{"compound": "cadmium gallium tin phosphide (CdGa2SnP4)", "space_group": "No. 111", "method": "r2SCAN+rVV10", "mass density [g/cm3]": 4.56, "decomposition energy (negative if stable) [meV/atom]": 41, "cohesive energy of the solid [eV per atom]": 3.43}
{"compound": "Li13Cr3Mn2Si10HF10", "space_group": "P4mm", "system": "(001) surface, no spin", "method": "DFT-r2SCAN", "surface energy γ [J/m2]": 0.3}
{"compound": "calcium dysprosium oxide (Ca4DyO5)", "space_group": "No. 166", "method": "DFT-r2SCAN", "shear elastic modulus [GPa]": 86, "elastic modulus [GPa]": 211}
{"compound": "lanthanum silver indium telluride (La3AgIn2Te8)", "space_group": "No. 122", "method": "DFT-r2SCAN", "calculated E_gap [eV]": 1.5}
{"compound": "CuPS", "space_group": "No. 169", "method": "TASK", "calculated smallest vertical gap minus fundamental gap at the TASK level [eV]": 0.19}
{"compound": "Gd2CuMnO6", "space_group": "P21/m", "method": "r2SCAN+U", "bulk elastic modulus [GPa]": 176}
{"compound": "IrGaSi6", "space_group": "R-3m", "system": "(01-18) surface", "method": "DFT-r2SCAN", "work function [eV]": 4.6}
{"compound": "HgAs2O6", "space_group": "No. 162", "system": "(10-11) slab", "method": "DFT-r2SCAN", "surface energy γ [J/m2]": 0.8}